Calculated properties

compound; symmetry; system; theory; d_NN(As) at the dislocation core, q = 0 [Å]; net atomic charge of As at the dislocation core from Löwdin population analysis, charge state 0 [e]; lowest-energy site to core center distance (q = 0) [Å]; percentage excess in Voronoi volume, in the pristine core, at its preferred site in charge state 0 [%]
cubic GaAs; F-43m; As substituting for Ga at an undissociated screw dislocation, Burgers vector 1/2⟨110⟩, line along ⟨110⟩, core structure: glide set, reconstructed with a double period, one defect per 16.0 Å of line; r2SCAN; 2.45; 0.17; 1.2; 5.3